Calculated properties

Q: What does DFT (PBEsol) give for neutral v_Cr in MgFeCr3AlO8 in No. 160 (28-atom cell, chemical potentials of the pure elements) (remark: not the ground state)?
A: The E_f is 3.07 eV.